We ran r2SCAN+rVV10 on zinc-blende-type AlN alloyed with Be and Hf at cation fractions of 16.7% and 16.7%, respectively (zero external stress, random alloy modelled by one Al₃₂Be₈Hf₈N₄₈ SQS) and found that its effective coordination number of Al is 4.0, its mean bond length of Al is 1.895 Å, its effective coordination number of Hf is 4.0, its mean bond length of Hf is 2.030 Å, its effective coordination number of Be is 3.8 and its mean bond length of Be is 1.828 Å.
When O-deficient, Al-doped monoclinic HfO₂ (P21/c), 12.5% of cation sites holding Al and 3.12% of O sites empty for charge neutrality (Hf₂₈Al₄O₆₂ SQS supercell, one configuration, matched to the polar phase's (111) plane at -2% biaxial strain, own lowest-energy orientation) is calculated with r2SCAN+rVV10, the effective coordination number of Al is 4.8, the mean bond length of Al is 1.863 Å, the effective coordination number of Hf is 6.3, the mean bond length of Hf is 2.102 Å, the effective coordination number of O is 3.1 and the mean bond length of O is 2.067 Å.
We ran r2SCAN+rVV10 on antipolar Hf₀.₅Zr₀.₅O₂ (orthorhombic, Pbca, No. 61) with cation-site occupancies of 3.12% La and 3.12% Al and a compensating O-site vacancy fraction of 1.56% (zero external stress, random alloy modelled by one Hf₁₅Zr₁₅LaAlO₆₃ SQS) and found that its effective coordination number of Al is 5.6, its mean bond length of Al is 1.964 Å, its effective coordination number of O is 3.4 and its mean bond length of O is 2.131 Å.
When boron-doped wurtzite AlN (8.33% of cation sites) with dopants filling consecutive basal planes in turn (relaxed lattice, Al₄₄B₄N₄₈ simulation cell) is calculated with r2SCAN+rVV10, the effective coordination number of Al is 4.0, the mean bond length of Al is 1.883 Å, the effective coordination number of B is 3.6, the mean bond length of B is 1.622 Å, the effective coordination number of N is 3.7 and the mean bond length of N is 1.844 Å.
We ran r2SCAN+rVV10 on the 16-formula-unit anatase TiO₂ cell containing 1 substitutional Al_Ti and 1 interstitial H_i (stress-free P1 structure, lowest-energy arrangement identified) (remark: not checked against measurements) and found that its effective coordination number of Al is 6, its largest displacement of Al from its ideal site is 0.04 Å, its largest displacement of O from its ideal site is 0.31 Å, its mean bond length of H is 0.976 Å, its shortest bond of H is 0.976 Å and its effective coordination number of H is 1.
When Y-doped layered hexagonal AlN (25% of cation sites, layers held flat) (zero external stress, random alloy modelled by one Al₃₆Y₁₂N₄₈ SQS) is calculated with r2SCAN+rVV10, the effective coordination number of Al is 4.1, the mean bond length of Al is 1.962 Å, the effective coordination number of Y is 4.7, the mean bond length of Y is 2.235 Å, the effective coordination number of N is 3.9 and the mean bond length of N is 2.000 Å.
When wurtzite AlN in which Zn replaces 2.08% of the cations and O replaces 2.08% of the anions (zero external stress, random alloy modelled by one Al₄₇ZnN₄₇O SQS) is calculated with r2SCAN+rVV10, the effective coordination number of Al is 4.0, the mean bond length of Al is 1.888 Å, the effective coordination number of Zn is 3.6, the mean bond length of Zn is 1.994 Å, the effective coordination number of N is 4.0 and the mean bond length of N is 1.889 Å.
We ran r2SCAN+rVV10 on wurtzite AlN co-doped with Mg (25% of cation sites) and Ta (12.5% of cation sites) ((0001) film, +2% biaxial strain, one Al₃₀Mg₁₂Ta₆N₄₈ SQS) and found that its effective coordination number of Al is 3.8, its mean bond length of Al is 1.911 Å, its effective coordination number of Ta is 3.9, its mean bond length of Ta is 1.958 Å, its effective coordination number of Mg is 3.9 and its mean bond length of Mg is 2.061 Å.
We ran r2SCAN+rVV10 on wurtzite AlN with Sb on 16.7% of the cation sites (stress-free, one quasi-random Al40Sb8N48 cell) and found that its effective coordination number of Al is 4.0, its mean bond length of Al is 1.910 Å, its effective coordination number of Sb is 3.3, its mean bond length of Sb is 2.132 Å, its effective coordination number of N is 3.7 and its mean bond length of N is 1.924 Å.
We ran r2SCAN+rVV10 on wurtzite AlN with Zr on 6.25% of the cation sites and compensating vacancies on 2.08% of the cation sites ((0001) film at +1% biaxial strain, one quasi-random Al44Zr3N48 cell) and found that its effective coordination number of Al is 4.0, its mean bond length of Al is 1.901 Å, its effective coordination number of Zr is 4.0, its mean bond length of Zr is 2.067 Å, its effective coordination number of N is 3.9 and its mean bond length of N is 1.907 Å.
We ran r2SCAN+rVV10 on zincblende AlN with 25% Cr cation substitution (zero external stress, random alloy modelled by one Al₃₆Cr₁₂N₄₈ SQS) (remark: an electronic state is unsure) and found that its effective coordination number of Al is 4.0, its mean bond length of Al is 1.890 Å, its effective coordination number of Cr is 4.0, its mean bond length of Cr is 1.946 Å, its effective coordination number of N is 4.0 and its mean bond length of N is 1.902 Å.
We ran r2SCAN+rVV10 on rocksalt-structured AlN with 25% of its cation sites taken by Ca and 25% by Hf (zero external stress, random alloy modelled by one Al₂₄Ca₁₂Hf₁₂N₄₈ SQS) and found that its effective coordination number of Al is 4.7, its mean bond length of Al is 2.031 Å, its effective coordination number of Hf is 5.7, its mean bond length of Hf is 2.189 Å, its effective coordination number of Ca is 5.7 and its mean bond length of Ca is 2.371 Å.
When zinc-blende-type AlN alloyed with Ca and Si at cation fractions of 25% and 25%, respectively (zero external stress, random alloy modelled by one Al₂₄Ca₁₂Si₁₂N₄₈ SQS) is calculated with r2SCAN+rVV10, the effective coordination number of Al is 3.7, the mean bond length of Al is 1.898 Å, the effective coordination number of Si is 3.7, the mean bond length of Si is 1.772 Å, the effective coordination number of Ca is 3.9 and the mean bond length of Ca is 2.246 Å.
When wurtzite Al₀.₇₅Sc₀.₂₅N doped with 12.5% Gd on the cation sites (zero external stress, random alloy modelled by one Al₃₀Sc₁₂Gd₆N₄₈ SQS) is calculated with r2SCAN+rVV10, the effective coordination number of Al is 3.9, the mean bond length of Al is 1.913 Å, the effective coordination number of Gd is 4.1, the mean bond length of Gd is 2.247 Å, the effective coordination number of Sc is 4.0 and the mean bond length of Sc is 2.093 Å.
When wurtzite AlN co-doped with Mg (16.7% of cation sites) and Zr (16.7% of cation sites) (zero external stress, random alloy modelled by one Al₃₂Mg₈Zr₈N₄₈ SQS) is calculated with r2SCAN+rVV10, the effective coordination number of Al is 3.9, the mean bond length of Al is 1.903 Å, the effective coordination number of Mg is 3.9, the mean bond length of Mg is 2.063 Å, the effective coordination number of Zr is 4.0 and the mean bond length of Zr is 2.063 Å.
When zincblende Al₀.₇₅Sc₀.₂₅N with 8.33% In cation substitution (zero external stress, random alloy modelled by one Al₃₂Sc₁₂In₄N₄₈ SQS) is calculated with r2SCAN+rVV10, the effective coordination number of Al is 4.0, the mean bond length of Al is 1.911 Å, the effective coordination number of Sc is 4.0, the mean bond length of Sc is 2.069 Å, the effective coordination number of In is 4.0 and the mean bond length of In is 2.128 Å.
When wurtzite AlN co-doped with Zn (8.33% of cation sites) and Hf (8.33% of cation sites) ((0001) film, -2% biaxial strain, one Al₄₀Zn₄Hf₄N₄₈ SQS) is calculated with r2SCAN+rVV10, the effective coordination number of Al is 4.0, the mean bond length of Al is 1.876 Å, the effective coordination number of Zn is 4.0, the mean bond length of Zn is 2.013 Å, the effective coordination number of Hf is 4.0 and the mean bond length of Hf is 2.020 Å.
We ran r2SCAN+rVV10 on wurtzite Al₀.₆₇Sc₀.₃₃N doped with 8.33% Y on the cation sites (zero external stress, random alloy modelled by one Al₂₈Sc₁₆Y₄N₄₈ SQS) and found that its effective coordination number of Al is 4.0, its mean bond length of Al is 1.915 Å, its effective coordination number of Sc is 4.0, its mean bond length of Sc is 2.087 Å, its effective coordination number of Y is 4.1 and its mean bond length of Y is 2.215 Å.
We ran r2SCAN+rVV10 on La-doped layered hexagonal Al₀.₈₃Sc₀.₁₇N (8.33% of cation sites, layers held flat) (zero external stress, random alloy modelled by one Al₃₆Sc₈La₄N₄₈ SQS) and found that its effective coordination number of Al is 4.3, its mean bond length of Al is 1.967 Å, its effective coordination number of La is 4.9, its mean bond length of La is 2.336 Å, its effective coordination number of Sc is 4.7 and its mean bond length of Sc is 2.110 Å.
When zincblende Al₀.₈₃Sc₀.₁₇N with 16.7% Y cation substitution (zero external stress, random alloy modelled by one Al₃₂Sc₈Y₈N₄₈ SQS) is calculated with r2SCAN+rVV10, the effective coordination number of Al is 4.0, the mean bond length of Al is 1.919 Å, the effective coordination number of Sc is 4.0, the mean bond length of Sc is 2.075 Å, the effective coordination number of Y is 4.0 and the mean bond length of Y is 2.209 Å.
We ran r2SCAN+rVV10 on La-doped layered hexagonal AlN (8.33% of cation sites, layers held flat) (lattice-matched in plane to wurtzite (0001), biaxially strained by +3%, one SQS supercell (Al₄₄La₄N₄₈)) and found that its effective coordination number of Al is 3.8, its mean bond length of Al is 1.892 Å, its effective coordination number of La is 4.6, its mean bond length of La is 2.299 Å, its effective coordination number of N is 3.6 and its mean bond length of N is 1.893 Å.
When gadolinium-doped AlN, rocksalt phase, doping level 4.17% of cation sites (zero external stress, random alloy modelled by one Al₄₆Gd₂N₄₈ SQS) is calculated with r2SCAN+rVV10, the effective coordination number of Al is 5.9, the mean bond length of Al is 2.033 Å, the effective coordination number of Gd is 6.0, the mean bond length of Gd is 2.229 Å, the effective coordination number of N is 5.8 and the mean bond length of N is 2.038 Å.
When B3 (zinc blende) AlN substitutionally doped with 8.33 cation% Mg and 8.33 anion% O (zero external stress, random alloy modelled by one Al₄₄Mg₄N₄₄O₄ SQS) is calculated with r2SCAN+rVV10, the effective coordination number of Al is 4.0, the mean bond length of Al is 1.886 Å, the effective coordination number of Mg is 4.0, the mean bond length of Mg is 2.020 Å, the effective coordination number of N is 4.0 and the mean bond length of N is 1.891 Å.
We ran r2SCAN+rVV10 on rock salt Al0.67Sc0.33N with Gd on 8.33% of the cation sites (stress-free, one quasi-random Al28Sc16Gd4N48 cell) and found that its effective coordination number of Al is 5.6, its mean bond length of Al is 2.081 Å, its effective coordination number of Sc is 5.7, its mean bond length of Sc is 2.185 Å, its effective coordination number of Gd is 5.9 and its mean bond length of Gd is 2.300 Å.
We ran r2SCAN+rVV10 on layered hexagonal (held flat) Al0.75Sc0.25N with B on 8.33% of the cation sites (clamped to the wurtzite phase's (0001) plane at 0% biaxial strain, one quasi-random Al32Sc12B4N48 cell) and found that its effective coordination number of Al is 3.6, its mean bond length of Al is 1.865 Å, its effective coordination number of B is 2.9, its mean bond length of B is 1.509 Å, its effective coordination number of Sc is 4.3 and its mean bond length of Sc is 2.063 Å.
When wurtzite AlN co-doped with Zn (8.33% of cation sites) and Zr (8.33% of cation sites) ((0001) film, -3% biaxial strain, one Al₄₀Zn₄Zr₄N₄₈ SQS) is calculated with r2SCAN+rVV10, the effective coordination number of Al is 4.0, the mean bond length of Al is 1.868 Å, the effective coordination number of Zn is 4.0, the mean bond length of Zn is 2.002 Å, the effective coordination number of Zr is 4.0 and the mean bond length of Zr is 2.031 Å.
When layered hexagonal (held flat) AlN with Gd on 16.7% of the cation sites (clamped to the wurtzite phase's (0001) plane at +3% biaxial strain, one quasi-random Al40Gd8N48 cell) is calculated with r2SCAN+rVV10, the effective coordination number of Al is 3.8, the mean bond length of Al is 1.902 Å, the effective coordination number of Gd is 4.6, the mean bond length of Gd is 2.229 Å, the effective coordination number of N is 3.5 and the mean bond length of N is 1.918 Å.
When zincblende AlN with 16.7% Lu cation substitution (zero external stress, random alloy modelled by one Al₄₀Lu₈N₄₈ SQS) is calculated with r2SCAN+rVV10, the effective coordination number of Al is 4.0, the mean bond length of Al is 1.906 Å, the effective coordination number of Lu is 4.0, the mean bond length of Lu is 2.143 Å, the effective coordination number of N is 3.8 and the mean bond length of N is 1.925 Å.
When wurtzite Al0.75Sc0.25N with In on 4.17% of the cation sites (stress-free, one quasi-random Al34Sc12In2N48 cell) is calculated with r2SCAN+rVV10, the effective coordination number of Al is 4.0, the mean bond length of Al is 1.903 Å, the effective coordination number of Sc is 4.0, the mean bond length of Sc is 2.077 Å, the effective coordination number of In is 4.0 and the mean bond length of In is 2.123 Å.
When Be-doped zincblende Al₀.₇₅Sc₀.₂₅N (18.8% cation substitution) with charge-compensating vacancies on 6.25% of the N sites (zero external stress, random alloy modelled by one Al₂₇Sc₁₂Be₉N₄₅ SQS) is calculated with r2SCAN+rVV10, the effective coordination number of Al is 3.9, the mean bond length of Al is 1.896 Å, the effective coordination number of Sc is 3.6, the mean bond length of Sc is 2.058 Å, the effective coordination number of Be is 3.2 and the mean bond length of Be is 1.712 Å.
When In-doped wurtzite AlN (8.33% of cations replaced), dopants in full columns along [0001] (relaxed lattice, Al₄₄In₄N₄₈ simulation cell) is calculated with r2SCAN+rVV10, the effective coordination number of Al is 4.0, the mean bond length of Al is 1.894 Å, the effective coordination number of In is 4.0, the mean bond length of In is 2.122 Å, the effective coordination number of N is 3.9 and the mean bond length of N is 1.901 Å.
We ran r2SCAN+rVV10 on the perovskite modification of LaAlO₃ (film orientation: (111), biaxial strain: -2%, SG: C2/m) (remark: not checked against measurements; its symmetry isn't settled) and found that its effective coordination number of Al is 6, its largest displacement of Al from its ideal site is 0.00 Å and its largest displacement of O from its ideal site is 0.16 Å.